Simulation summary

We ran effective-mass theory with HSE06 parameters and dopant level, in ionisation statistics on GaAs:Ge ([Ge] = 1×10¹³ cm⁻³, ε = +0.45%) and found that its freeze-out temperature is 35.4 K.
When InP with 1.8×10¹⁴ cm⁻³ Mg at −0.165% strain is calculated with effective-mass theory with HSE06 parameters and dopant level, in ionisation statistics, the freeze-out temperature is 53.4 K.